PBEsol run on Pt5Al3 (space group Pbam) finished: atomic volume = 14.4 A^3/atom
PBEsol run on Rh4NiAgZn6 (space group I4/mmm, no. 139) finished: atomic volume = 13.2 A^3/atom
PBEsol run on MgZn3S2Se2 (space group Pmm2), on the lattice of CdZn3S2Se2 finished: Debye temperature from elastic constants = 298.0 K
SevenNet-l3i5 (machine-learned potential) run on Tl4Se5Te (space group I4/m, no. 87) finished: modulus of rigidity (Hill average) = 11.99 GPa, Hill-averaged Young's modulus = 31.36 GPa, C11 = 48.42 GPa, C12 = 14.78 GPa, C13 = 14.36 GPa, C33 = 62.29 GPa
r2SCAN run on TaMo2W3Al2 (space group C2, no. 5), (001) biaxial strain, ε = -1.5% finished: longest Mo–neighbour distance in the first coordination sphere = 3.079 Å, strain along the (001) plane normal = 0.856 %
r2SCAN run on CaLaPd2As2 (space group P-3m1, no. 164), (0001) biaxial strain, ε = -1.5% finished: near-Fermi-level density of states (DOS, window half-width ≈ 0.2 eV) = 0.224 states/eV per atom, strain energy = 8.001 meV/atom, mean biaxial stress (tension positive) = -3.965 GPa
MN15 run on InAl4BAs6 (space group Cm, no. 8), using the InAl4BP6 cell parameters finished: strong-absorption onset (α = 10 μm⁻¹) = 4.689 eV, R(589 nm) = 21.67 %, refractive index n (λ = 589 nm) = 2.742, 589 nm extinction coefficient = 0.000, refractive index n (λ = 193 nm) = 4.371, 193 nm extinction coefficient = 2.058
PET-OMat-S (machine-learned potential) run on Lu3Co2Zn (space group P4/mmm, no. 123), using the Y3Co2Zn cell parameters finished: modulus of rigidity (Hill average) = 25.94 GPa, Hill-averaged Young's modulus = 67.35 GPa, C11 = 107.7 GPa, C12 = 38.81 GPa, C13 = 46.57 GPa, C33 = 53.53 GPa
OFR2 run on USi3 (space group Pm-3m), +1% biaxial strain in the (001) plane finished: near-Fermi-level density of states (DOS, window half-width ≈ 0.2 eV) = 0.755 states/eV per atom, mean Fermi velocity ⟨v_F⟩ = 4.232 10⁵ m/s, strain energy = 2.372 meV/atom, mean biaxial stress (tension positive) = 2.629 GPa
HSE06 run on Sr5Te4Se (space group C2/m, no. 12) finished: calculated direct gap E_g,dir = 3.010 eV
r2SCAN+D3(BJ) run on Hf3PtSe8 (space group P-1, no. 2), P-1-ordered finished: hole eff. mass (directional harmonic avg.) = 0.303 m₀
mBJ run on BaAg2SiS3Se (space group Cmm2) finished: calculated band gap = 1.90 eV
HSE06 run on Na2AlH5 (space group P4/mmm, no. 123) finished: formation enthalpy = -0.17 eV per atom
HSEsol run on BaPd2Sb2 (space group I4/mmm, no. 139), under uniaxial strain of +1.2% in the [100] direction finished: near-Fermi-level density of states (DOS, window half-width ≈ 0.2 eV) = 0.361 states/eV per atom
r2SCAN run on CoB (space group P6_3/mmc, no. 194) finished: near-Fermi-level density of states (DOS, window half-width ≈ 0.2 eV) = 0.184 states/eV per atom, mean Fermi velocity ⟨v_F⟩ = 5.468 10⁵ m/s
PBEsol run on Ta2TiVC3 (space group Cm, no. 8) finished: formation enthalpy = -0.75 eV per atom